Simulation summary

r2SCAN+rVV10 gives a short-circuited Ir(110)/wurtzite AlN(0001)/Ir(110) capacitor (8 cation planes thick, fcc Ir strained to fit the film, abrupt single-domain model, at the interface that the polarization points toward) (remark: not checked against measurements) an areal density of Al(film)–Ir(electrode) contacts of 31.2 per nm², a min. contact length (film Al to electrode Ir) of 2.48 Å and an interatomic distance averaged over Al(film)···Ir(electrode) contacts of 2.77 Å.